| compound | symmetry | system | functional | remark | result |
|---|---|---|---|---|---|
| CsTlSnF6 | P3m1 | neutral point defect F_i, 27-atom host supercell | PBE | - | net spin magnetization integrated over the cell 1 Bohr magnetons; largest single-site spin moment (m_max) 0.195 Bohr magnetons |
| MgCdZn2S4 | P3m1 | (11-20) surface, 9.8 Å film | PBE+D3(BJ) | doubtful: it includes the strain energy of another functional's geometry | specific surface energy 0.68 J/m^2 |
| GaAlO3 | Cm | neutral point defect Ga_Al (6-fold site), 30-atom cell, chemical potentials of the pure elements | MACE-MPA-0 (machine-learned potential) | - | ΔEf 2.88 eV |
| HfTa2Si6 | C222 | (001)-oriented surface, thickness t = 19.9 Å | r²SCAN | - | specific surface energy 2.50 J/m^2 |